First-principles data

Li2AgPb (space group Fm-3m) was studied in PBEsol, where its ωln equals 6.4 meV, its London magnetic penetration depth of the defect-free crystal equals 36 nm, its intrinsic coherence length ξ0 equals 435 nm, its relative spread of the superconducting gap Δk across the Fermi surface equals 45 % and its λ⟨ω²⟩ equals 161 meV².
Within r²SCAN's bands fitted to HSE06's (with spin-orbit coupling), defect chalcopyrite ZnGa2Te4 (temperature: 300, bands: hse06, carriers: holes, doping: 19) is found to have a SOC-included HSE06 gap of the input bands of 1.59 eV.
Ca3Sb2 (space group P-3m1) was studied in r2SCAN, where its me* equals 0.72 m_0.
BaBrO2(ClO2) (space group #8) was studied in r2SCAN, where its theoretical energy band gap equals 2.51 eV.
Within r2SCAN, intermetallic MgRh2Al (space group #225) is found to have a lowest principal value of ρe-ph at room temperature from the r2SCAN functional of 2.83 μΩ cm, a ρ_max/ρ_min over crystal directions in r2SCAN of 1, a phonon-limited electrical resistivity at 77 K from the Ziman formula of 0.36 μΩ cm, a r2SCAN relative temperature coefficient of the electron-phonon resistivity, d(ln ρ)/dT, at room temperature of 0.38 % per K, a Drude mean free time of electrons at room temperature from the r2SCAN functional of 43.9 fs and a r2SCAN plasma frequency of 6.28 eV.
Within the Bethe-Salpeter equation (on r²SCAN's bands), Na9H4F5 (space group #59) is found to have a BSE-calculated electron–hole binding energy of the lowest-lying spin-singlet exciton of 0.944 eV, an energy separation from S1 to the first bright excitonic state of 0.000 meV, a splitting between the lowest singlet and the first non-dark singlet of 0.000 meV, a total oscillator strength of the first bright excitonic transition of 4.55 per nm³, a f_osc (first bright exciton, optimal polarization) of 13.6 per nm³ and an E(S1) − E(T1) of 447.6 meV.
Within r²SCAN+rVV10, the lanthanum lutetium bismuth oxide LaLuBiO2 (space group #123) is found to have an ωp,max/ωp,mid of 1.0.
Within HSE06, intrinsic part, bands filled at 300 K, the calcium gold antimonide CaAuSb (space group #194) is found to have a spin Hall conductivity (HSE06) of 109 ħ/e S/cm and a collinear spin Hall conductivity from HSE06 with spins parallel to the spin current of 147 ħ/e S/cm.